First-principles data

Compound & Symmetry & Case & Functional & Remark & Result \\
\hline
monoclinic hafnium oxide & - & W dopant on a Hf site next to a Ba dopant on a Hf site, charge +1, spin 1/2, about C1 symmetry, nucleus: Hf with 8 O at 2.02 to 2.88 Å, 2.17 Å from the atom with the most spin & HSE06 & a lower, rearranged state exists & N↑ − N↓ in the atom's Voronoi cell -0.007 electrons; local p-channel spin population (PAW-sphere projection) -0.001 electrons; atomic d spin population ρd (PAW sphere) -0.006 electrons \\
α-Al2O3 & R-3c & C on O's site next to Zn on Al's site, in its lowest form at each charge & HSE06 & not checked against measurements & ΔE_form at ε_vol = -1.5% (hydrostatic), q = +1, EF at VBM 216 meV; ΔE_form at ε_vol = +1.5% (hydrostatic), q = +1, EF at VBM -219 meV; E_form(ε_biax = -2%) − E_form(ε_biax = 0), (001) plane, q = +1, EF = EV 673 meV; E_form(ε_biax = +2%) − E_form(ε_biax = 0), (001) plane, q = +1, EF = EV -480 meV; E_form(ε = -1%) − E_form(ε = 0), uniaxial σ ∥ [100], q = +1, EF = EV, lowest-energy orientation 40 meV; E_form(ε = +1%) − E_form(ε = 0), uniaxial σ ∥ [100], q = +1, EF = EV, lowest-energy orientation -198 meV \\
the reaction O2* → 2 O* on Rh(211) precovered with 1.7 (EtCp) per nm² & - & 1.78 nm² cell & rev-vdW-DF2 & not checked against measurements; it may split as it lands & reaction energy for separately adsorbed reactants and products -2.65 eV \\
low quartz (silica) & - & Sn dopant on a Si site next to an Al dopant on a Si site, charge +1, spin 1, about C1 symmetry, nucleus: O with 1 Si at 1.60 Å and 1 Al at 1.67 Å, 2.74 Å from the atom with the most spin & PBEsol on HSE06 geometries & HSE06, which gave the structure, may spread the hole too far & ¹⁷O isotropic hyperfine coupling constant -2.37 MHz; ¹⁷O dipolar hyperfine coupling T (A∥ = a_iso + 2T) -9.22 MHz; ¹⁷O nuclear quadrupole coupling e²Qq/h -2.36 MHz; N↑ − N↓ in the atom's Voronoi cell 0.167 electrons \\
HZO & Pc, monoclinic & Pt dopant on a Hf site, polar orthorhombic phase, Hf and Zr in alternate (001) planes, charge -3, spin 1/2, about C1 symmetry, nucleus: Zr with 7 O at 2.02 to 2.33 Å and 1 Pt at 2.77 Å, 2.77 Å from the atom with the most spin & PBEsol on HSE06 geometries & not checked against measurements; this charge is never the stable one & ⁹¹Zr nuclear quadrupole coupling constant (NQCC) -34.6 MHz \\
hydroxylated m-ZrO₂(001) (7.5 μ-OH per nm²) & - & band of the O-H stretch of OH bonded to Mo and two Zr (one mode per cell) at the reacting site after the step O-H* + MoO2Cl2 → O-MoO2Cl* + HCl, 1.1 nm² surface cell & r²SCAN+rVV10 & the product may have lower forms & mean internuclear distance r of the bonds taking part in the stretch 0.965 Å; longitudinal Cartesian force constant between the bonded atoms 47.9 eV/Å² \\
vacuum-separated ZrO₂ (111) slab containing 6 cation planes and constructed from the non-centrosymmetric orthorhombic structure (space group Pca2_1) & - & polar axis c, with 1 × (OH⁻ added on the positive face and H⁺ added on the negative face), doped with 1 Ti for Zr per 46 Å² cell, dopants in the outermost cation layer at the polarization's negative face & PBEsol on r²SCAN+rVV10 geometries & not checked against measurements; sensitive to the arrangement of H & ΔE_vac(doped) − ΔE_vac(undoped) with ΔE_vac taken as positive minus negative polar face -0.11 eV \\
Si(111) with one OH on each top-layer Si atom & - & one impact of a neutral 25 eV Ar atom, normally incident, aim offset 0.1 Å from the highest Si atom, line passing H (2.1 Å above the top) at 0.70 Å and O (1.7 Å above the top) at 0.18 Å, slab 0 K, depth origin at the host's highest atom, increasing downward, negative above & r²SCAN molecular dynamics & one trajectory, not a mean & projectile's kinetic energy 1.2 fs into the simulation 25.01 eV; projectile's kinetic energy 7.1 fs into the simulation 24.85 eV; projectile's kinetic energy 13 fs into the simulation 22.93 eV; projectile's kinetic energy 20.3 fs into the simulation 11.39 eV; projectile's kinetic energy 21.4 fs into the simulation 9.24 eV; projectile's kinetic energy 44.6 fs into the simulation 0.50 eV \\
a-Ga-Zn-O (cation ratio Ga:Zn = 1:1) & - & Zn atom (neighbours O at 1.90, 1.98 and 2.03 Å; H at 1.67 Å; nearest metal Ga at 2.98 Å; 1.67 Å from the defect) at an O vacancy holding one H (charge 0; as H on metal; the missing O was bonded to 1 Ga and 3 Zn; nearest metals Zn at 1.8 Å, Zn at 1.9 Å, Ga at 1.9 Å, Ga at 2.9 Å and Zn at 3.0 Å) & HSE06 on r²SCAN geometries & not checked against measurements; a learned potential made the glass; it may ionize in a larger cell; the isotropic part lacks core polarization; this form is never the stable one in HSE06 & isotropic ⁶⁷Zn hyperfine coupling constant 10.8 MHz; smallest-magnitude principal value of the ⁶⁷Zn hyperfine tensor 7.1 MHz; ⁶⁷Zn hyperfine principal value (intermediate in magnitude) 9.1 MHz; largest-magnitude principal value of the ⁶⁷Zn hyperfine tensor 16.1 MHz \\
FeCl₂ surface with (101̄4) orientation & - & reaction Fe* + 2 Cl* + NH3(g) → Fe vacancy + FeCl2(NH3)(g) at a top Fe atom (originally bonded to 5 Cl), 1.50 nm² supercell & r²SCAN+rVV10 & not checked against measurements; includes a rearrangement of the surface; the vacancy's form may be peculiar to r2SCAN+rVV10 & overall energy of reaction per atom etched 1.10 eV \\
vanadium aluminum carbide & P6₃/mmc, hexagonal & interstitial Pt (Ptᵢ) diffusion & r2SCAN & - & magnetic moment of Pt in the lowest-energy state 0 Bohr magnetons; defect relaxation volume in the ground state 19.7 Å³; shortest Pt-Al distance in the lowest-energy state 2.22 Å; shortest Pt-V distance in the lowest-energy state 2.73 Å \\
CH₃NH₂(a) → CH₂NH₂(a) + H(a) on the Si-terminated (110) face of Mo₅Si₃ & - & - & optB88-vdW//rev-vdW-DF2 & not checked against measurements & reaction energy for separately adsorbed reactants and products -0.15 eV \\
V_O–2H complex near the a-SiO₂/β-Ga₂O₃(2̄01) interface & - & 1.0 Å on the β-Ga₂O₃ side of interface 1 & r2SCAN & one site in one model; not checked against measurements & energy released on binding 2 free H atoms at constant charge 0 5.95 eV; binding energy (positive if bound) relative to 2 free H atoms (Fermi level at the CBM of β-Ga2O3) 5.95 eV \\
aqueous cleavage of the Si-O bond of Si(OH)3-OH by acetic acid & - & extra explicit waters: 3, etchant: 1 M, mechanism: associative & PBE0-D3(BJ)/SMD//B3LYP-D4 & this method missed its lab check & Gibbs energy of the addition intermediate at 25 °C measured from the isolated reactants 50.6 kJ mol⁻¹ \\
Ru(0001), with a quarter layer of O in hcp hollows (2×2) & - & band of the rock of CH3 bonded to Ru (2 modes per cell) at the reacting site after the step Pt(MeCp)Me3 → Pt(MeCp)Me2* + Me*, 1.0 nm² cell & rev-vdW-DF2 & not checked against measurements; the product may have lower forms & surface-normal component of the infrared intensity per cell 0.0 km/mol \\
monolayer AlInSe₃ in the α-In₂Se₃ structure with atomic sequence Se–Al–Se–In–Se from bottom to top & - & geometry optimized from a polar guess, CN 4 metal at the bottom and CN 6 metal at the top & r²SCAN+rVV10 & not checked against measurements; another form is lower than the polar one & height difference h between the uppermost and lowermost atomic planes 6.44 Å; Δz of the middle anion above the metals' average 0.275 Å; 2D polarization Pz (+z upward, normal to the layers) -13.85 pC/m; ΔV (vacuum above minus vacuum below) -1.564 V \\
a-Ga-Zn-O (cation ratio Ga:Zn = 1:5) & - & Zn atom (bonded to 4 O; 2.45 Å from the defect) at interstitial H (charge -1; as H on metal; nearest metals Zn at 1.6 Å, Zn at 1.7 Å, Zn at 2.4 Å, Zn at 2.4 Å and Zn at 3.0 Å) & LAK on r²SCAN geometries & such values missed their lab check; a learned potential made the glass; usually not the lowest form at this charge & ⁶⁷Zn C_Q 37.0 MHz \\
adsorbate-free Ta(110) & - & surface Ta atom (bonded to 10 Ta, and to O of the adsorbate; 0.1 Å above the adsorbate-free surface's top heavy atom; one of 7 alike) beside reacted RuO4 (split into ORu (on Ta) and 3 × O (on Ta)), coverage = 0.81/nm2 & PBEsol ΔSCF on r²SCAN+rVV10 geometries & its lab check passed, but had no case like this; other products may be lower & BE(Ta 4f7/2) relative to the Fermi edge with single-line experimental calibration 22.25 eV; ΔEB(Ta 4f7/2) relative to the substrate line 0.69 eV \\
AlH(CH₃) on Cp-covered Al₃Sc(111) (mixed Al/Sc termination, initially 3.0 Cp ligands per nm²) & - & supercell area of 2.03 nm² & optB88-vdW//rev-vdW-DF2 & the same calculation in rev-vdW-DF2 missed its lab check on clean surfaces; the surface itself rearranges; an adsorbed state may be short-lived; may include a further rebuilding of the surface; the clean surface's cell may differ in width & change in E_ads with respect to the pristine surface (positive = less strongly bound) 0.08 eV \\
the reaction Ir(cod)(Cp)* → Ir(Cp)* + cod* on Ir(211) precovered with 7.7 NH per nm² & - & 1.82 nm² cell, cod: 1,5-cyclooctadiene & rev-vdW-DF2 & this method missed its lab check on clean surfaces' barriers; an adsorbate's ring lies on the surface, and has nearly left its metal; DFT didn't follow the whole path & barrier height from the adsorbed reactant to the transition state 2.45 eV \\
amorphous indium gallium zinc oxide with an atomic ratio of In:Ga:Zn = 3:1:1 & - & O atom (neighbours Ga at 1.91 Å (which has 5 O), In at 2.07 Å (5 O), In at 2.15 Å (6 O)), pristine, quenched model 5, 1 eV broadening, energies calibrated against the measured ZnO peak & LAK with a full core hole on r²SCAN geometries & such values missed their lab check; a learned potential made the glass & X-ray absorption onset E_onset at the O K edge (0.25 Mb criterion) 531.42 eV; O K-edge XAS centroid (528–548 eV) 538.47 eV; O K-edge XAS peak position (1st of 5 peaks) 532.9 eV; energy of the 2nd of 5 peaks in the O K-edge XANES 535.1 eV; energy of the 3rd of 5 peaks in the O K-edge XAS spectrum 536.8 eV; O K-edge NEXAFS peak position (4th of 5) 539.6 eV \\
adsorbate-free Co(0001) & - & B atom (bonded to 3 Cl, and to 3 Co of the surface) of intact adsorbed BCl3, coverage = 1.19/nm2 & PBEsol ΔSCF on r²SCAN+rVV10 geometries & not checked against measurements; at best metastable, as a reacted form is lower & B 1s BE shift from B with 3 bonded Cl neighbors in BCl₃ vapor (WF of the adsorbate-free surface added) -3.12 eV \\
w-Zn₀.₆₇Mg₀.₃₃O with 4.17% Se on the anion sublattice & - & zero stress, single Zn₃₂Mg₁₆O₄₆Se₂ SQS, homogeneous polarization switching via the nonpolar h-BN-like phase & r²SCAN+rVV10 & not checked against measurements & ΔEsw (switching barrier) 77.5 meV per formula unit; E_reversed − E_initial (dopants fixed in place) 8.6 meV per formula unit; spontaneous polarisation along c, taken as half the switched charge 79.7 μC cm⁻² \\
a free-standing (001) film of 6 cation layers cut from polar orthorhombic (Pca21) ZrO2 & - & polar axis c, 1×2 cell, with 2 × (OH⁻ added on the positive face and H⁺ added on the negative face), doped with 1 Ca for Zr and 1 O vacancy per 53 Å² cell, dopants in the outermost cation layer at the polarization's negative face & r²SCAN+rVV10 & this method missed its lab check; includes a lasting rearrangement of the host; includes a rearrangement of a face with the dopants in the middle & segregation energy of Ca from the film's middle, negative if favorable -0.832 eV per Ca \\